First-principles data

compound; system; theory; remark; common logarithm of the gas pressure p (bar) at 25 °C; common logarithm of the gas pressure p (bar) at 100 °C; common logarithm of the gas pressure p (bar) at 400 °C
added nitrogen atom in amorphous Ru50Ta50; averaged over cells, 50% occupancy of the most stable site in equilibrium with ideal N2 gas; r²SCAN; "not checked against measurements; a learned potential made the glass"; -59.4; -45.6; -21.3
added hydrogen atom in amorphous Mo2C; averaged over cells, 50% occupancy of the most stable site in equilibrium with ideal H2 gas; r²SCAN; "not checked against measurements; a learned potential made the glass"; 2.1; 3.0; 4.7
added hydrogen atom in amorphous Ta50N32O18; averaged over cells, 50% occupancy of the most stable site in equilibrium with ideal H2 gas; r²SCAN; "not checked against measurements; a learned potential made the glass"; -13.6; -9.5; -2.1
added hydrogen atom in amorphous TaN; averaged over cells, 50% occupancy of the most stable site in equilibrium with ideal H2 gas; r²SCAN; "not checked against measurements; a learned potential made the glass"; -4.5; -2.2; 1.9
added oxygen atom in amorphous Ti35Si22N43; mean over cells, most stable site half filled in equilibrium with ideal triplet O2 gas; RPBE on rescaled r2SCAN geometries; "not checked against measurements; a site's energy may be too low, if the glass itself settled; a most stable site has a host atom moved to another place, and a lower one may have been missed; a learned potential made the glass"; -108.4; -84.7; -42.7
added oxygen atom in amorphous W36Si14N50; mean over cells, most stable site half filled in equilibrium with ideal triplet O2 gas; PBEsol on rescaled r2SCAN geometries; "not checked against measurements; a learned potential made the glass"; -120.7; -94.5; -48.2
added oxygen atom in amorphous Ru72B28; mean over cells, most stable site half filled in equilibrium with ideal triplet O2 gas; r²SCAN; "not checked against measurements; a learned potential made the glass"; -11.5; -7.2; 0.3
an extra N atom in amorphous WN; mean over cells, most stable site half filled in equilibrium with ideal N2 gas; RPBE on rescaled r2SCAN geometries; "not checked against measurements; a cell of the glass isn't fully settled; a learned potential made the glass"; 6.6; 7.1; 8.0